Simulation summary

Within r²SCAN, Ba8Zn4TaW3O24 (Pm-3m) is found to have a magnetization M of 0.00 μ_B/atom.
BaAuC8 (Pmmm) was studied in r²SCAN+rVV10, where its magnetization M equals 0.00 μ_B/atom.